DFT results

Task: estimate the PBE result for wurtzite GaP (+2.4% strain along the [112̄0] axis, no transverse cell relaxation) (remark: doubtful).
Answer: orientationally averaged electronic relative permittivity εr,∞ 10.53
Measurements on unstrained GaP (F-43m) find an electronic permittivity of 9.1 (300 K).